At the DFT (PBEsol) level, HfTiMoCo (P4mm) shows a net magnetization of 0.03 μ_B/atom.
At the HSE06 hybrid DFT level, Ga2Fe2S5 (P-3m1) (+2.4% uniaxial strain along [11-20], other dimensions held) (remark: not the ground state) shows a net magnetization of 0.89 μ_B/atom.
At the optB86b-vdW+SOC level, Ni4N (Pm-3m) (-1.6% biaxial strain in the (001) plane) shows a net magnetization of 0.24 μ_B/atom.
At the HSEsol level, ordered CaMnSn0.75Ge0.25 (I4mm) (remark: not the ground state) shows a net magnetization of 1.59 μ_B/atom.